Computed values

According to AM05, SnSi2Ge2O9 [C2] has a mean electronic relative permittivity of 3.644 and a long-wavelength refractive index (mean over directions) of 1.909.
According to SG4, ordered Rb0.5Na0.5MgSb [P4mm] (remark: doubtful) has a mean electronic relative permittivity of 8.780 and a long-wavelength refractive index (mean over directions) of 2.963.
At the GGA-PBEsol level, In2Ba3As2P2 [C2] (remark: doubtful) shows a mean electronic relative permittivity of 10.77 and a long-wavelength refractive index (mean over directions) of 3.281.
According to r2SCAN+D3(BJ), zinc-blende MgSe has a mean electronic relative permittivity of 4.244, a long-wavelength refractive index (mean over directions) of 2.060 and a birefringence (extraordinary less ordinary index) of 0.000. Experimentally, MgSe (phase not stated) has a refractive index of 2.44 (at 589 nm). Experimentally, MgSe (rock-salt, Fm-3m) has an electronic permittivity of 5.95.
According to r2SCAN+D3(BJ), the radium zirconium tin oxide Ra2ZrSnO6 [Fm-3m] has a mean electronic relative permittivity of 4.378, a long-wavelength refractive index (mean over directions) of 2.092 and a birefringence (extraordinary less ordinary index) of 0.000.
At the GGA-PBEsol level, Zn3STe2 [Imm2] (remark: doubtful) shows a mean electronic relative permittivity of 8.248 and a long-wavelength refractive index (mean over directions) of 2.872.
At the GGA-PBEsol level, In2MgSiO6 [R-3] shows a mean electronic relative permittivity of 4.351, a long-wavelength refractive index (mean over directions) of 2.086 and a birefringence (extraordinary less ordinary index) of -0.056.
According to r2SCAN+D3(BJ), Ca2SrSSe2 [Immm] has a mean electronic relative permittivity of 4.807 and a long-wavelength refractive index (mean over directions) of 2.193.
According to GGA-PBEsol, SnGaIO6 [P312] (remark: doubtful) has a mean electronic relative permittivity of 6.458 and a long-wavelength refractive index (mean over directions) of 2.541.
At the GGA-PBEsol level, TiCs2Br4Cl2 [I4/mmm] shows a mean electronic relative permittivity of 3.833 and a long-wavelength refractive index (mean over directions) of 1.958.
At the r²SCAN level, ordered Ag2AuTa0.5Nb0.5S4 [P-4m2] shows a mean electronic relative permittivity of 5.108 and a long-wavelength refractive index (mean over directions) of 2.260.
At the GGA-PBEsol level, CaCsBN2 [I-4m2] (remark: doubtful) shows a mean electronic relative permittivity of 3.594 and a long-wavelength refractive index (mean over directions) of 1.896.